formula & space group & method & result \\
\hline
B2 Co1 Fe1 & P2$_1$/m & r2SCAN meta-GGA & elastic shear modulus 158 GPa; modulus of elasticity 396 GPa \\
C4 Os1 Sc3 (101) & Immm & r2SCAN meta-GGA & electron work function 2.8 eV \\
Mg2AsF & Pmmn & r2SCAN meta-GGA & formation energy per atom -1.8 eV/atom \\
Mo1 Ti1 & Cmmm & r2SCAN+DMFT at 600 K with a fixed double counting, paramagnetic & paramagnetic DMFT band gap 0.0 eV; DMFT mass renormalization 1.12; instantaneous on-site magnetic moment m$_{inst}$ (DMFT) 1.727 μB; long-lived local magnetic moment (DMFT) 0.14 μB \\